Compound, Symmetry, System, Method, Remark, Work function φ [eV], lab value
Y6RuGa2, P-62m, "(10-10) surface, 6.7 Å film", HSE06, -, 3.05, -
Hf5TiRh4, P4/mmm, "(101) surface, 9.6 Å film", HSE06, -, 4.06, -
Sc2C, P-3m1, "(10-10) surface, 5.7 Å film", LDA, -, 1.97, -
MgYAl4, P-3m1, "(10-10) surface, 4.8 Å film", GAM, -, 3.52, -
monoclinic CoVS₃(100), P2₁/m, 5.8 Å film, r²SCAN, -, 5.82, -
Ca2PdAu, -, "(110) film, about 10 Å thick, with Sc for the outermost Ca", optB88-vdW, -, 3.70, -
rhombohedral RuPt₂Al₄(0001), R3̄m, 13.7 Å film, PBEsol, -, 4.70, -
MoRu2, -, "(0001) film, about 13 Å thick, with Co for the outermost Ru", LDA, doubtful, 4.70, -
cubic nickel(001), Fm3̄m, 12.1 Å film, PBEsol, -, 5.06, work function = 5.22 eV ((001) face)
rhombohedral Sc₄Ru₂ZnGa(112̄0), R3̄m, 9.1 Å film, HSE06, -, 3.76, -
tetragonal Zr₅RuFe₄(101), P4/mmm, 9.3 Å film, PBEsol, -, 3.90, -
tetragonal Zr₈Au(100), I4/mmm, 19.1 Å film, HISS, -, 3.41, -